Computed values

MACE-MPA-0 (machine-learned potential) gives Ga4PSb2As (Pm) an E_f of -0.25 eV atom⁻¹.
DFT-PBE gives NbYO4 (No. 115) an E_f of -2.96 eV atom⁻¹.
In the lab, GeO2 (phase not stated) shows a formation enthalpy of -580 kJ/mol, or -2.004 eV/atom (298 K). SevenNet-l3i5+D3(BJ) (machine-learned potential) predicts that GeO2 (No. 141) has an E_f of -1.62 eV atom⁻¹.
DFT-PBEsol gives ordered InP0.5As0.5 (No. 160) an E_f of -0.21 eV atom⁻¹.
DFT-PBEsol predicts that Al3PAs2 (I-4m2) has an E_f of -0.47 eV atom⁻¹.
SevenNet-0 (machine-learned potential) gives ZrSi5C3Ge3 (P3m1) an E_f of 0.09 eV atom⁻¹.
SevenNet-l3i5 (machine-learned potential) gives Zr2HfGeO8 (No. 25) an E_f of -2.80 eV atom⁻¹.
WC predicts that CsCl-type AuLi (remark: doubtful: it includes the strain energy of another functional's geometry) has an E_f of -0.51 eV atom⁻¹.
DFT (r2SCAN) gives NaCl-type ZrS (remark: doubtful: it includes the strain energy of another functional's geometry) an E_f of -1.57 eV atom⁻¹.
Experiment gives Al3Ti (I4/mmm) a formation enthalpy of -142.3 kJ/mol, or -0.3687 eV/atom (γ). DFT (r2SCAN) predicts that D022 Al3Ti has an E_f of -0.44 eV atom⁻¹.
DFT-PBE predicts that LiPO2 (No. 166) has an E_f of -1.09 eV atom⁻¹.
Experimentally, SiSe2 (phase not stated) has a formation enthalpy of -0.6136 eV/atom (single crystal, 298.15 K, fluorine combustion calorimetry). PBEsol+D3 gives SiSe2 (No. 205) an E_f of -0.10 eV atom⁻¹.